We ran rev-vdW-DF2//r2SCAN+rVV10 on the reaction O-Si(SiCl3)Cl2* + H → O-Si(SiCl3)Cl* + HCl (ligand's removal by a hydrogen atom; following O-H* + Si2Cl6 → O-Si(SiCl3)Cl2* + HCl; the grafted Si is bonded to one O of the surface; SiCl3 = trichlorosilyl) on low-cristobalite SiO₂(101) with 4.9 single silanol groups per square nanometre (1.63 nm² slab cell) (remark: not checked against measurements) and found that its binding energy before reaction (negative if bound) is -0.04 eV, its reaction energy with both reactants and products at infinite separation is 0.03 eV, its E_rxn with the gaseous product still adsorbed, relative to the separated reactants is -0.30 eV and its desorption energy of the gaseous product is 0.34 eV.
When the reaction AsCl3(g) → AsCl2* + Cl* (dissociative adsorption) at the two atoms of one dimer (bare Si and bare Si) on H-terminated Si(001)-(2×1) except at the reaction site (2.36 nm² slab cell) is calculated with r2SCAN+rVV10 (remark: not checked against measurements), the binding energy before reaction (negative if bound) is -0.52 eV and the reaction energy relative to the separated reactants is -3.09 eV.